{"formula": "InS", "sg": "Pnnm", "case": "Be on In's site", "xc": "the study of a defect (r²SCAN, against HSE06's band edges)", "defect formation energy for a midgap Fermi level, minimized over the allowed atomic chemical potentials [eV]": 1.65}
{"formula": "Cu2SiTe3", "sg": "No. 9", "case": "Ni_i defect", "xc": "the study of a defect (r²SCAN+rVV10, against HSE06's band edges)", "defect formation energy for a midgap Fermi level, minimized over the allowed atomic chemical potentials [eV]": 1.68, "interstitial E_f at E_F = E_g/2 (elemental chemical potential) [eV]": 0.62}
{"formula": "PZT 80/20 (Pb5Zr4TiO15)", "sg": "No. 8", "case": "Li_Pb defect", "xc": "the study of a defect (r²SCAN, against HSE06's band edges, with one trapped carrier's self-interaction removed)", "defect formation energy for a midgap Fermi level, minimized over the allowed atomic chemical potentials [eV]": 0.46}
{"formula": "molybdenum sulfide selenide (MoSeS)", "sg": "No. 164", "case": "Nb_Mo defect", "xc": "the study of a defect (r²SCAN+rVV10, against HSE06's band edges)", "defect formation energy for a midgap Fermi level, minimized over the allowed atomic chemical potentials [eV]": -0.37}
{"formula": "In4As3P", "sg": "No. 25", "case": "Ca_In defect", "xc": "the study of a defect (r²SCAN+rVV10, against HSE06's band edges)", "defect formation energy for a midgap Fermi level, minimized over the allowed atomic chemical potentials [eV]": 1.66, "ΔH_f of the defect at E_F = E_VBM + E_g/2 on its energetically preferred site, in its most favorable growth limit [eV]": 1.66}
{"formula": "Mg2ZnO3", "sg": "No. 36", "case": "H_i defect", "xc": "the study of a defect (r²SCAN, against HSE06's band edges)", "defect formation energy for a midgap Fermi level, minimized over the allowed atomic chemical potentials [eV]": 0.66}
{"formula": "Ga8SbAs7", "sg": "F-43m", "case": "interstitial Fe", "xc": "the study of a defect (r²SCAN, against HSE06's band edges)", "defect formation energy for a midgap Fermi level, minimized over the allowed atomic chemical potentials [eV]": 2.17, "interstitial E_f at E_F = E_g/2 (elemental chemical potential) [eV]": 2.17}
{"formula": "Ge3Si13", "sg": "No. 1", "case": "Rh_Ge defect", "xc": "the study of a defect (r²SCAN, against HSE06's band edges)", "defect formation energy for a midgap Fermi level, minimized over the allowed atomic chemical potentials [eV]": 2.15}